Computed values

## monoclinic HfO2 (space group P21/c), Lu on Hf's site, charge +1, spin 1, about C1 symmetry, nucleus: O with 3 Hf at 2.04 to 2.17 Å, 2.72 Å from the atom with the most spin
r²SCAN on HSE06 geometries results
remark: a lower, rearranged state exists
eQV_zz/h at the ¹⁷O nucleus: -1.50 MHz
∫(ρ↑ − ρ↓) dV over the atom's Voronoi cell: 0.096 electrons

## monoclinic ZrO2 (space group P21/c), Ca on Zr's site next to N on O's site, charge +2, spin 1/2, on the O site with 3 Zr at a mean 2.09 Å, about C1 symmetry, nucleus: O with 1 N at 1.33 Å, 2 Zr at 2.22 to 2.49 Å and 1 Ca at 2.30 Å, 1.33 Å from the atom with the most spin
r²SCAN on HSE06 geometries results
eQV_zz/h at the ¹⁷O nucleus: -11.7 MHz
∫(ρ↑ − ρ↓) dV over the atom's Voronoi cell: 0.176 electrons